First-principles data

formula, space group, theory, remark, formation energy [eV per atom], expt.
Nb1 S3 Se1 W1, P3m1, rVV10, -, -0.92, -
In1 Ir2 Ti1, P4/mmm, GGA-PBEsol, -, -0.54, -
chalcopyrite ZnSnAs2, I-42d, rev-vdW-DF2, -, -0.14, formation enthalpy -58.6 kJ/mol
Co1 Sn1 Tc1 Ti1, F-43m, AM05, doubtful: it includes the strain energy of another functional's geometry, -0.30, -